Simulation summary

1. reaction 3 Mo(C6H6)2(g) + 1/2 Si2H6(g) → Mo3Si(s) + 6 C6H6(g) + 3/2 H2(g): rev-vdW-DF2 (remark: this method missed its lab check, putting depositions too far uphill) reaction energy (electronic) -5.99 eV, free energy of reaction, ΔG_r, at 200 °C and a partial pressure of 1 bar for each gas -8.78 eV, free energy of reaction, ΔG_r, at 300 °C and a partial pressure of 1 bar for each gas -9.35 eV, free energy of reaction, ΔG_r, at 400 °C and a partial pressure of 1 bar for each gas -9.92 eV
2. gas-phase reaction Hf(CH3O)(MeCp)2(CH3) + Si(NH2)4 → Hf(NHSi(NH2)3)(MeCp)2(CH3) + CH3OH, second reactant: a molecular model of an amino group; surface modeled: silicon nitride: r2SCAN-D4//ωB97X-D3(BJ) (remark: not checked against measurements; the saddle lies below the separated products) singlet TS enthalpy relative to isolated reactants (T = 298 K) 56.4 kJ mol⁻¹
3. reorganized amorphous InGaZnO4 surface with OH termination after HCl adsorption to a coverage of 5.2 nm⁻², 1.16 nm² surface cell: RPBE//r2SCAN+rVV10 (remark: a rebuilt layer, which a real surface needn't reach; one patch of a glass that a learned potential made) vacuum level shift relative to the unmodified surface, referenced to the electrostatic potential deep in the slab 1.55 eV
4. H⁻ + ZrHCl2⁺ ion-pair channel of gas-phase ZrH2Cl2 under electron impact: ωB97M-V//ωB97X-D3(BJ) (remark: not checked against measurements) thermodynamic threshold energy at 0 K 9.89 eV
5. hydroxylated monoclinic ZrO2(-111) surface bearing 4.5 bridging OH/nm², after 3.0 OH/nm² were substituted by F, 1.33 nm² surface cell: r2SCAN+rVV10 highest occupied energy level in the top half of the slab with respect to vacuum -7.00 eV, LUMO energy of the top half of the slab with respect to the vacuum level -2.52 eV
6. amorphous indium gallium zinc oxide with an atomic ratio of In:Ga:Zn = 1:3:6, O atom (bonded to 2 In and 2 Zn; 3.13 Å from the defect) at an O vacancy (charge +2; the missing O was bonded to 4 Zn; nearest metals Zn at 2.2 Å, Zn at 2.3 Å, Zn at 2.5 Å, Zn at 2.6 Å and Zn at 2.7 Å): LAK on r2SCAN geometries (remark: such values missed their lab check; a learned potential made the glass) ¹⁷O quadrupole coupling C_Q (eQV_zz/h) -2.21 MHz
7. wurtzite-phase Zn0.67Mg0.33O with an uncompensated oxygen vacancy concentration of 6.25% of O sites, fully relaxed, one Zn32Mg16O45 SQS, uniform switching through the layered hexagonal (P6_3/mmc) structure: r2SCAN+rVV10 (remark: not checked against measurements) ΔE_sw (switching barrier) 61.5 meV per formula unit, ΔE(reversed − initial), same dopant site occupancy 0.4 meV per formula unit, ferroelectric polarization P_s along c, half of the total reversal 2P_s 83.8 μC/cm²
8. the gas-phase dissociative electron attachment e⁻ + GeH3(NCO) → GeH3 + NCO⁻: B2GP-PLYP-D3(BJ)//ωB97X-D3(BJ) (remark: not checked against measurements) thermodynamic threshold energy at 0 K 0.71 eV
9. gas-phase ion-pair formation e⁻ + HfCl3(StBu) → HfCl3⁻ + StBu⁺ (rearranged) + e⁻: B2GP-PLYP-D3(BJ)//ωB97X-D3(BJ) (remark: not checked against measurements) thermodynamic threshold energy at 0 K 9.11 eV
10. pristine ruthenium (0001) surface, one impact of a neutral 15 eV Ar atom, incidence: normal, aim offset: 0.1 Å from center of widest top-layer gap, impact parameters: 1.46 Å (Ru, top) and 1.58 Å (Ru, top), slab: 0 K, depth origin: highest host atom (negative = above): r2SCAN molecular dynamics (remark: one trajectory, not a mean) projectile–nearest-atom separation at 1.3 fs 4.16 Å, projectile–nearest-atom separation at 8.9 fs 3.55 Å, projectile–nearest-atom separation at 16.6 fs 2.98 Å, projectile–nearest-atom separation at 24.4 fs 2.44 Å, projectile–nearest-atom separation at 33.1 fs 1.98 Å, projectile–nearest-atom separation at 39.9 fs 1.83 Å
11. isolated neutral Au–Pb atom pair, lowest electronic state found, unrestricted calculation: scalar-relativistic CCSD(T) (remark: unlike r2SCAN's) difference between the numbers of majority- and minority-spin electrons at 1.5 Å 1
12. Al3Sc (space group Pm-3m), randomly placed interstitial C atoms, 12.0 per 100 lattice sites, atoms at rest, averaged over directions: LDA + Kubo-Greenwood on PBEsol geometries (remark: not checked against measurements) residual electrical resistivity 104 μΩ cm, concentration-normalised residual resistivity of the defects 8.7 μΩ cm per % of sites
13. hydroxylated monoclinic HfO2(001), with 7.6 bridging OH per nm², etch step *Hf + *OH + HF(g) + H2O(g) → *Hf-F + H2O(g) + H2O(g) (HF turning OH into H2O, with H2O as the proton's relay), 1.06 nm² cell: rev-vdW-DF2//r2SCAN+rVV10 (remark: not checked against measurements; other bonds change too) ΔE (separated reactants → separated products, best site) -0.44 eV
14. a-SiO2/a-InGaZnO4 stack (model 2), O atom (bonded to 1 H at 0.97 Å, 2 Zn at 1.99 to 2.02 Å and 1 In at 2.28 Å; bonded to the added H; 1.0 Å into the amorphous InGaZnO4 from the interface) at interstitial H (charge +1; 0.1 Å into the amorphous InGaZnO4 from the interface) in a stack: HSE06 ΔSCF (remark: atoms' shifts narrowly missed their lab check; one small model of the interface) ΔBE (O 1s, same atom, with defect minus without) 3.23 eV
15. the second transition state in the aqueous cleavage of the Ge-Sn bond of Ge(OH)3-SnH3 (a cluster model of GeSn) by F⁻, 3 further explicit waters, etchant at 1 mol/L, associative path; at this point: Ge-Sn breaks: ωB97M-V/SMD//B3LYP-D4 Ge-Sn Wiberg bond order (bond to the leaving group) 0.13, q_IAO(central Ge) 1.79 e, IAO atomic charge on the departing Sn atom -0.17 e
16. cubic indium phosphide (space group F-43m, cubic), hydrogen interstitial, q = +1, n_def = 1 × 10²⁰ cm⁻³, no scattering by free carriers: PBEsol (partly with r2SCAN force constants) + T-matrix and Boltzmann transport (remark: the same calculation in r2SCAN missed its lab check on dopants that give free carriers; the defect's scattering is probably a little low; rough, as an atom is too loosely held to be harmonic) lattice thermal conductivity reduction at 300 K 67 %, additional thermal resistivity at 300 K 39 m K/kW
17. rhodium (space group Fm-3m, cubic), tensile axis [111], superimposed isotropic tension held at 2 GPa, remaining stresses relaxed, with the hydrostatically expanded crystal as the stress and strain reference: DFT-r2SCAN (remark: run without spin, though a magnetic state lies lower at the highest stress) lowest normal-mode frequency of a small supercell at tensile strain ε = 5% (centre-of-mass translations omitted, negative for an unstable mode) 2.69 THz, lowest normal-mode frequency of a small supercell at tensile strain ε = 7.5% (centre-of-mass translations omitted, negative for an unstable mode) 1.46 THz
18. Hf(OtBu)4 adsorbed on amorphous Al2O3 with 7.2 OH per nm², molecular adsorption, coverage 0.45 nm⁻²: r2SCAN+rVV10 (remark: partly dissociated, with a bond stretched by over 18%; one small patch, and a learned potential made the glass; the surface is metastable, as it has a lower form; a bond of the surface opens) length of the shortest adsorbate-to-surface Hf-O bond 2.33 Å, length of the shortest adsorbate-to-surface O-Al bond 1.83 Å, largest change in Hf-O bond length on adsorption 0.408 Å, largest change in C-O bond length on adsorption 0.034 Å
19. gas-phase EI fragmentation TeF2 + e⁻ → [TeF]⁺ + F + 2e⁻: ωB97M-V//ωB97X-D3(BJ) (remark: not checked against measurements) thermodynamic threshold energy at 0 K 12.80 eV
20. gas-phase dissociation HfI(NMe2)3 → Hf(NMe2)3 + I: B2GP-PLYP-D3(BJ)//ωB97X-D3(BJ) (remark: not checked against measurements) 0 K bond dissociation energy 4.43 eV
21. a-Al2O3/a-In3GaZn2O8 stack, Al atom (bonded to 5 O at 1.76 to 2.09 Å; 0.3 Å into the amorphous In3GaZn2O8 from the interface) in a stack: HSE06 ΔSCF (remark: atoms' shifts narrowly missed their lab check; one small model of the interface; the frozen core made Al's shifts 12% off in test molecules; includes this model's interface dipole) Al 2p core-level shift with respect to the mean binding energy in the a-Al2O3 interior -0.38 eV
22. pristine molybdenum (110) substrate, Si atom (bonded to 4 F) of intact adsorbed SiF4, coverage 0.89 × 10¹⁴ cm⁻²: PBEsol ΔSCF on r2SCAN+rVV10 geometries (remark: not checked against measurements; at best metastable, as a reacted form is lower) shift in Si 2p3/2 core ionisation energy (binding energy plus adsorbate-free surface work function) relative to silicon attached to 4 F in SiF4 gas -4.58 eV
23. an isolated pair of neutral Ca and Sr atoms, lowest electronic state found, relative to the separate atoms: scalar-relativistic r2SCAN (remark: not checked against measurements) pair interaction energy at an interatomic distance of 2 Å 5.183 eV, pair interaction energy at an interatomic distance of 2.2 Å 3.050 eV, pair interaction energy at an interatomic distance of 2.4 Å 1.931 eV, pair interaction energy at an interatomic distance of 2.6 Å 1.299 eV, pair interaction energy at an interatomic distance of 2.8 Å 0.948 eV, pair interaction energy at an interatomic distance of 3 Å 0.541 eV
24. SiH2(OH)–OSiH3 + HF2⁻ reaction in water (Si–O cleavage, cluster model of HSQ), microsolvated by 3 extra waters, 1 mol/L etchant, associative route: PBE0-D3(BJ)/SMD//B3LYP-D4 (remark: this method missed its lab check; the change with temperature is unreliable) decadic logarithm of the Eyring–Polanyi rate per bond in s⁻¹ at 80 °C with etchant at 1 mol dm⁻³ 4.7